Calculated properties

A S-for-O substitution complexed with the H interstitial in monoclinic hafnia in #14 (O site surrounded by 3 Hf atoms averaging 2.08 Å away, m_tot(q = +2) = 1 μB, m_tot(q = +1) = 0 μB) was studied in r2SCAN (remark: it has rearranged away from the named sites; one charge is never the lowest (negative U); the host also self-traps holes; such barriers missed their lab check, and real ones can be far lower), where its hole capture barrier Eb (classical, CCD, initial charge state q = +1) equals 0.02 eV and its Marcus activation energy for hole capture by the defect in charge state +1 equals 0.04 eV. Within HSE06, a N-for-O substitution in monoclinic zirconium dioxide (O site in a shell of 3 Zr, mean radius 2.09 Å, charge states +2 and +1 with net moments of 1 μB and 0 μB respectively, the +2 state being metastable) (remark: one charge is never the lowest (negative U); such barriers missed their lab check, and real ones can be far lower) is found to have an Eb,n (classical, CC diagram, q = +2 before capture) of 1.20 eV and a Marcus-theory energy barrier to electron capture, initial charge +2 of 1.01 eV. Within HISS, Si on Al's site next to a vacancy of N in wurtzite AlN in P63mc (net spin 1 μB at charge -1 and 0 μB at charge -2, in a metastable form at charge -2) (remark: one charge is never the lowest (negative U); such barriers missed their lab check, and real ones can be far lower) is found to have an Eb,n (classical, CC diagram, q = -1 before capture) of 0.01 eV and a Marcus-theory energy barrier to electron capture, initial charge -1 of 0.01 eV. Within r2SCAN, a S-for-As substitution complexed with the H interstitial in zinc-blende gallium arsenide in #216 (net magnetization 0 μB (q = +2), 1 μB (q = +1), metastable geometry for q = +1) (remark: one charge is never the lowest (negative U); the pair isn't bound at some charges; from an extrapolated curve; such barriers missed their lab check, and real ones can be far lower) is found to have an Eb,n (classical, CC diagram, q = +2 before capture) of 0.00 eV, a Marcus-theory energy barrier to electron capture, initial charge +2 of 0.00 eV and a Marcus activation energy for hole capture by the defect in charge state +1 of 0.09 eV. Within r2SCAN, a Si vacancy complexed with the H interstitial in beta-silicon nitride in #176 (net magnetization 0 μB (q = -1), 1 μB (q = -2), metastable geometry for q = -2) (remark: one charge is never the lowest (negative U); the carrier moves to other atoms on the way, and a lower barrier may exist; one vibration describes it poorly; such barriers missed their lab check, and real ones can be far lower) is found to have an Eb,n (classical, CC diagram, q = -1 before capture) of 0.01 eV. Within r2SCAN, a S-for-O substitution complexed with a Ga vacancy in monoclinic gallium(III) oxide (Ga site with 4 O neighbours at a mean 1.84 Å and O site with 3 Ga neighbours at a mean 1.87 Å, magnetic moment 1 μ_B at q = 0 and 0 μ_B at q = -1) (remark: the same atoms are lower as another defect; such barriers missed their lab check, and real ones can be far lower) is found to have an Eb,n (classical, CC diagram, q = 0 before capture) of 0.02 eV and a Marcus-theory energy barrier to electron capture, initial charge 0 of 0.01 eV. Within DD-r²SCAN, a Sb-for-Hf substitution in ordered Hf0.5Zr0.5O2 in #7 (spin-polarized, total moment 0 μB at charge state +1 and 1 μB at charge state 0) (remark: one charge is never the lowest (negative U); from an extrapolated curve; such barriers missed their lab check, and real ones can be far lower) is found to have an Eb,n (classical, CC diagram, q = +1 before capture) of 0.09 eV. Within HISS, a S-for-N substitution complexed with a Ga vacancy in hexagonal gallium nitride (spin-polarized, total moment 1 μB at charge state -1 and 0 μB at charge state -2) (remark: such barriers missed their lab check, and real ones can be far lower) is found to have an Eb,n (classical, CC diagram, q = -1 before capture) of 0.34 eV, a Marcus-theory energy barrier to electron capture, initial charge -1 of 0.37 eV and a Marcus activation energy for hole capture by the defect in charge state -2 of 0.95 eV. An Au-for-Ti substitution in rutile titanium dioxide (net moment 1 μB in the 0 state and 0 μB in the -1 state, metastable atomic configuration in the 0 and -1 states) was studied in HISS (remark: one charge is never the lowest (negative U); depends on the cell's size; a lower state was found; such barriers missed their lab check, and real ones can be far lower), where its Eb,n (classical, CC diagram, q = 0 before capture) equals 0.33 eV and its Marcus-theory energy barrier to electron capture, initial charge 0 equals 0.26 eV.